Calculated properties

[ωB97M-V/SMD//B3LYP-D4 with 12 explicit outer waters] aqueous-phase ligand exchange [Cr(CH3N5)(OH)(H2O)4]²⁺ + CH2N5⁻ → [Cr(CH3N5)2(OH)2(H2O)2]⁺ + H2O, ligand, in any protonation state: 5-aminotetrazolate (remark: this method missed its lab check; the method's mean absolute error on like measurements is 2.5 log units): base-10 logarithm of the binding constant K at 25 °C = 5.2, standard reaction free energy ΔG° at 25 °C = -29.5 kJ/mol
[r2SCAN+rVV10] clean RuAl(110) slab, Pt atom (bonded to 4 C, and to 2 Ru and Al of the surface) of intact adsorbed Pt(MeCp)Me3, coverage 1.00 per nm² (remark: partly dissociated, with a bond stretched by over 18%; at best metastable, as a reacted form is lower): minimum bond distance r_min(Pt–C) = 2.09 Å, maximum bond distance r_max(Pt–C) = 2.28 Å, closest Pt–Ru contact distance to the surface = 2.57 Å, longest adsorbate–surface Pt–Ru bond = 2.86 Å, Pt–Al bond length to the surface = 2.73 Å, height above the topmost non-hydrogen atom of the adsorbate-free surface = 2.3 Å
[HSE06] monoclinic hafnium oxide, (Ba_{Hf} + Nb_{Hf}) complex, charge -2, spin 1/2, about C1 symmetry, nucleus: O with 1 Hf at 1.99 Å, 1 Nb at 1.99 Å and 1 Ba at 2.55 Å, 1.99 Å from the atom with the most spin: ¹⁷O A_iso = 3.72 MHz, A_dip(¹⁷O) (A∥ = A_iso + 2A_dip) = -5.64 MHz, Voronoi spin population of the atom = 0.045 electrons, N_p↑ − N_p↓ in the atom's PAW sphere = 0.011 electrons
[PBEsol on r2SCAN geometries] Nb2N (P-31m), Cd on N's site, the lowest of the inequivalent sites (remark: not checked against measurements): solution energy of Cd relative to bulk Cd and N2 = 9.71 eV
[HSE06 ΔSCF on r2SCAN+rVV10 geometries] amorphous SiO2 with 2.1 OSiMe3 and 2.1 OH per nm², C atom (in C11H20O2; bonded to 3 H and C; one of 6 alike) of reacted 2,2,6,6-tetramethyl-3,5-heptanedione (enol) (turned into C12H23O2 (with CH3 from the slab, on Si)), coverage 0.69 per nm² (remark: its lab check passed, but had no case like this; one small patch, and a learned potential made the glass; the surface is metastable, as it has a lower form; other products may be lower): C 1s BE (vs. E_vac of the adsorbate-free surface, one-point calibration to experiment) = 289.41 eV
[LAK on r2SCAN geometries] a-GaZnO (Ga:Zn = 1:5), O atom (bonded to 1 Ga and 3 Zn; 2.66 Å from the defect) at an O vacancy holding two H (charge 0; as two H on metals; the missing O was bonded to 1 Ga and 3 Zn; nearest metals Ga at 1.6 Å, Zn at 2.1 Å, Zn at 2.2 Å, Zn at 3.0 Å and Zn at 3.5 Å) (remark: such values missed their lab check; a learned potential made the glass; includes a lasting rearrangement of the glass): oxygen-17 quadrupolar coupling C_Q = -2.41 MHz
[ωB97M-V//r2SCAN+rVV10] FeF3(01-12) at its fivefold site, reaction Fe(hfac)* + 2 F* → Fe vacancy + FeF2(hfac)(g) at a top Fe atom (originally bonded to 5 F), 1.33 nm² cell (remark: not checked against measurements): ΔE_des of the etch product = 4.95 eV
[RPBE//rev-vdW-DF2] splitting of chemisorbed AlHI2 into adsorbed AlHI and an iodine adatom on Al-terminated Ni2Al3(10-11): forward barrier E_a,fwd, referenced to the adsorbed reactant = 0.16 eV, transition-state energy relative to the gas-phase reactant = -1.71 eV
[r2SCAN+rVV10] single tungsten adatom on two pseudomorphic layers of Ag on W(110) (remark: a lower site may have been missed; the added element's arrangement is assumed): d_min(adatom–Ag) at the saddle point of the lowest-energy hopping path = 2.70 Å, transition-state height above the clean surface's topmost atom, for the lowest-barrier hop = 2.16 Å, net Bader charge at the saddle point of the lowest-energy hopping path = 0.22 e, abs(m_s) of the adatom from Hirshfeld partitioning, saddle point of the lowest-barrier hop = 4.33 μ_B
[r2SCAN+rVV10] hydroxylated anatase TiO2(001), with 4.7 terminal OH per nm², reaction O-H* + GaMe3 → O-GaMe2* + CH4 (first ligand exchange), 1.28 nm² cell: Bader charge of reacting Ga (TS) = 1.44 e, Bader charge of reacting C (TS) = -0.49 e
[LAK on r2SCAN geometries] a-GaZnO (Ga:Zn = 5:1), Ga atom (bonded to 5 O; to 6 O without the defect; 2.44 Å from the defect) at an O vacancy with one H 4.0 Å away (charge +1; as H on metal; the missing O was bonded to 3 Ga; the metals nearest to the vacant site are Ga at 1.7 Å, Ga at 2.1 Å, Ga at 2.4 Å, Ga at 3.0 Å and Ga at 3.4 Å) (remark: such values missed their lab check; a learned potential made the glass; includes a lasting rearrangement of the glass): nuclear quadrupole coupling constant C_Q of ⁷¹Ga = 12.9 MHz
[PBEsol] lone Co adatom at a square-microfaceted A step on Zn(0001) (remark: the same calculation in r2SCAN+rVV10 missed its lab check on metal adatoms; the adatom is metastable, as it's lower once it enters or rearranges the surface): E_ad at the lower side of the step edge (isolated-atom reference, negative = stable) = -4.136 eV